[DFT-PBEsol] TiNb₃C₄ (Pm3̄m) (remark: doubtful): energy of mixing ΔE_mix (reference states: TiC and NbC, both in space group Fm3̄m) = -29.70 meV per atom